{"compound": "KFeTe2", "space_group": "C2/c", "system": "biaxial ε_∥ = -1.5%, (010) plane", "method": "PBE+U", "remark": "doubtful: it includes the strain energy of another functional's geometry", "energy relative to the unstrained cell [meV/atom]": 10.56}
{"compound": "beta-gallia", "system": "+3% (100) biaxial strain, out-of-plane dimension fixed", "method": "PBEsol", "energy relative to the unstrained cell [meV/atom]": 21.27, "mean in-plane stress, positive in tension [GPa]": 10.42}
{"compound": "ZrTi3Si4", "space_group": "P21/m", "system": "+0.75% uniaxial strain along [010]", "method": "PBEsol", "energy relative to the unstrained cell [meV/atom]": 0.515, "uniaxial stress, positive in tension [GPa]": 1.548}
{"compound": "ordered Si0.5Ge0.5", "space_group": "P63mc", "system": "-4.5% (11-20) biaxial strain, out-of-plane dimension fixed", "method": "Tersoff (force field)", "energy relative to the unstrained cell [meV/atom]": 62.65, "mean in-plane stress, positive in tension [GPa]": -11.52}
{"compound": "monoclinic cobalt diantimonide", "system": "uniaxially strained by +0.5% along [100]", "method": "PET-MAD-S 1.6 (machine-learned potential)", "energy relative to the unstrained cell [meV/atom]": 0.263, "uniaxial stress, positive in tension [GPa]": 0.836}
{"compound": "Ga3As2Sb", "space_group": "Imm2", "system": "biaxial ε_∥ = -1.5%, (001) plane", "method": "PBEsol", "energy relative to the unstrained cell [meV/atom]": 3.865, "mean in-plane stress, positive in tension [GPa]": -1.623}
{"compound": "Y3GaO6", "space_group": "Cmc21", "system": "+1% uniaxial strain along [001], other dimensions held", "method": "MACE-MPA-0+D3(BJ) (machine-learned potential)", "energy relative to the unstrained cell [meV/atom]": 1.206, "uniaxial stress, positive in tension [GPa]": 2.848}
{"compound": "Sr2HfTiO6", "space_group": "P4/mmm", "system": "uniaxially strained by +1% along [110]", "method": "PBEsol", "energy relative to the unstrained cell [meV/atom]": 1.168, "uniaxial stress, positive in tension [GPa]": 3.084}
{"compound": "Co4Pt2TiNiAl8", "space_group": "Imm2", "system": "biaxial ε_∥ = +2%, (001) plane", "method": "PET-MAD-S 1.6 (machine-learned potential)", "energy relative to the unstrained cell [meV/atom]": 8.268, "mean in-plane stress, positive in tension [GPa]": 4.876}
{"compound": "InGa3TeSe3", "space_group": "P3m1", "system": "[1-100]–[11-20] shear strain: +1.2%", "method": "MACE-MPA-0+D3(BJ) (machine-learned potential)", "energy relative to the unstrained cell [meV/atom]": 0.295, "shear stress [GPa]": 0.291}
{"compound": "Zr4RuPt3Si4", "space_group": "Pm", "system": "uniaxially strained by +3% along [010]", "method": "SevenNet-0 (machine-learned potential)", "energy relative to the unstrained cell [meV/atom]": 3.493, "uniaxial stress, positive in tension [GPa]": 2.289}
{"compound": "hexagonal boron nitride", "system": "biaxial ε_∥ = +3%, (0001) plane", "method": "rev-vdW-DF2", "energy relative to the unstrained cell [meV/atom]": 49.75, "mean in-plane stress, positive in tension [GPa]": 27.66}
{"compound": "ordered Ge0.5Si2.5N4", "space_group": "Pm", "system": "+2.4% (010) biaxial strain, out-of-plane dimension fixed", "method": "PET-OMat-S+D3(BJ) (machine-learned potential)", "energy relative to the unstrained cell [meV/atom]": 21.02, "mean in-plane stress, positive in tension [GPa]": 12.34}
{"compound": "CdZnS2", "space_group": "P3m1", "system": "-3% biaxial strain in the (0001) plane", "method": "PET-OMat-S (machine-learned potential)", "energy relative to the unstrained cell [meV/atom]": 14.31, "mean in-plane stress, positive in tension [GPa]": -3.415}
{"compound": "wurtzite cadmium(II) telluride", "space_group": "P63mc", "system": "biaxial ε_∥ = +2%, (0001) plane", "method": "PET-OMat-S (machine-learned potential)", "energy relative to the unstrained cell [meV/atom]": 5.685, "mean in-plane stress, positive in tension [GPa]": 1.232}
{"compound": "η-AuSn4", "space_group": "Ccce", "system": "+1.6% biaxial strain in the (010) plane", "method": "PBEsol", "remark": "doubtful", "energy relative to the unstrained cell [meV/atom]": 2.746}
{"compound": "MgSc4CdAl2", "space_group": "R-3m", "system": "biaxial ε_∥ = -2%, (10-10) plane", "method": "PET-OMat-S (machine-learned potential)", "energy relative to the unstrained cell [meV/atom]": 7.281, "mean in-plane stress, positive in tension [GPa]": -2.863}
{"compound": "HfSnS2Se2", "space_group": "P2/m", "system": "biaxial ε_∥ = +1.5%, (100) plane", "method": "PBE+D3(BJ)", "energy relative to the unstrained cell [meV/atom]": 3.661, "mean in-plane stress, positive in tension [GPa]": 1.768}
{"compound": "YAlO3", "space_group": "R-3c", "system": "+2% biaxial strain in the (0001) plane", "method": "LDA", "energy relative to the unstrained cell [meV/atom]": 12.33, "mean in-plane stress, positive in tension [GPa]": 9.885}
{"compound": "MnFe2Ni3", "space_group": "P4/mmm", "system": "+1.6% biaxial strain in the (001) plane, other dimensions held", "method": "MEAM (force field)", "energy relative to the unstrained cell [meV/atom]": 6.972, "mean in-plane stress, positive in tension [GPa]": 5.794}
{"compound": "In4P2AsSb", "space_group": "P-4m2", "system": "biaxial ε_∥ = -1.5%, (001) plane", "method": "MACE-MPA-0 (machine-learned potential)", "energy relative to the unstrained cell [meV/atom]": 2.528, "mean in-plane stress, positive in tension [GPa]": -0.918}
{"compound": "GaAl2N3", "space_group": "P-3m1", "system": "biaxial ε_∥ = +2.4%, (10-10) plane", "method": "LDA", "energy relative to the unstrained cell [meV/atom]": 17.78, "mean in-plane stress, positive in tension [GPa]": 13.33}
{"compound": "WMoSe4", "system": "sheet, +1.5% uniaxial strain in its plane, at right angles to a shortest lattice vector, other dimensions held", "method": "GFN1-xTB (tight binding)", "energy relative to the unstrained cell [meV/atom]": 2.001, "uniaxial stress, positive in tension [N/m]": 1.308}
{"compound": "WSSe", "system": "2D form, uniaxial Δa/a_0 = +1.5%, with a the shortest lattice vector", "method": "GFN1-xTB (tight binding)", "energy relative to the unstrained cell [meV/atom]": 2.253, "uniaxial stress, positive in tension [N/m]": 1.542}
{"compound": "GeBi4Te7", "space_group": "P-3m1", "system": "+3% (0001) biaxial strain, out-of-plane dimension fixed", "method": "LDA", "energy relative to the unstrained cell [meV/atom]": 18.62, "mean in-plane stress, positive in tension [GPa]": 2.944}
{"compound": "Cd2HgS3", "space_group": "Imm2", "system": "biaxial ε_∥ = -1.5%, (001) plane", "method": "PBEsol", "energy relative to the unstrained cell [meV/atom]": 1.674, "mean in-plane stress, positive in tension [GPa]": -0.723}
{"compound": "GaAl2B2N5", "space_group": "Cm", "system": "+2% strain along [001], no Poisson relaxation", "method": "SevenNet-l3i5 (machine-learned potential)", "energy relative to the unstrained cell [meV/atom]": 4.220, "uniaxial stress, positive in tension [GPa]": 7.629}
{"compound": "zirconium(IV) telluride (ZrTe2)", "system": "2D form, isotropic in-plane strain of +1.5%", "method": "PET-OMAD-S (machine-learned potential)", "energy relative to the unstrained cell [meV/atom]": 2.712, "mean in-plane stress, positive in tension [N/m]": 0.669}
{"compound": "Al5GaN6", "space_group": "P31m", "system": "-3% uniaxial strain along [0001]", "method": "PBEsol", "energy relative to the unstrained cell [meV/atom]": 9.468, "uniaxial stress, positive in tension [GPa]": -9.079}
{"compound": "Mo4SSeTe6", "space_group": "P3m1", "system": "biaxial ε_∥ = +2%, (10-10) plane", "method": "rev-vdW-DF2", "energy relative to the unstrained cell [meV/atom]": 5.035, "mean in-plane stress, positive in tension [GPa]": 1.709}
{"compound": "BaSrZrTiO6", "space_group": "Pmm2", "system": "-2.4% uniaxial strain along [001]", "method": "PET-OMAD-S+D3(BJ) (machine-learned potential)", "energy relative to the unstrained cell [meV/atom]": 5.845, "uniaxial stress, positive in tension [GPa]": -6.230}
{"compound": "LiPrTl2", "space_group": "R-3m", "system": "biaxial ε_∥ = -1.2%, (10-10) plane", "method": "MACE-MPA-0 (machine-learned potential)", "energy relative to the unstrained cell [meV/atom]": 1.239, "mean in-plane stress, positive in tension [GPa]": -0.609}